DFT results

## Co-Ni-Al compound CoNi₂Al₄ (P4/mmm)
DFT-r2SCAN results
atomisation energy per atom: 4.57 eV per atom
density of states at the Fermi energy: 0.321 per eV per atom

## sodium nickel cobalt fluoride (NaNiCoF₆) (R3)
DFT-r2SCAN results
atomisation energy per atom: 4.12 eV per atom

## Ti₂Ge₃O₁₀ (P1)
DFT-r2SCAN results
atomisation energy per atom: 5.68 eV per atom

## rhenium osmium boride (Re₅Os₂B₄) (R3̄m)
DFT-r2SCAN results
atomisation energy per atom: 7.37 eV per atom
density of states at the Fermi energy: 0.447 per eV per atom

## zirconium nitride (Zr₅N₃) (P6̄2m)
DFT-r2SCAN results
atomisation energy per atom: 6.18 eV per atom

## lanthanum cobaltite (LaCoO₃) (P1̄)
DFT-r2SCAN results
atomisation energy per atom: 5.99 eV per atom

## ReGeAs (P2₁/m)
DFT-r2SCAN results
atomisation energy per atom: 4.80 eV per atom
density of states at the Fermi energy: 0.20 per eV per atom

## Ta₃Hf₂C₃N₂ (I4/mmm)
DFT-r2SCAN results
atomisation energy per atom: 8.05 eV per atom
density of states at the Fermi energy: 0.29 per eV per atom

## magnesium copper beryllium silicide (Mg₂Cu₂BeSi) (Cmcm)
DFT-r2SCAN results
atomisation energy per atom: 3.43 eV per atom
density of states at the Fermi energy: 0.192 per eV per atom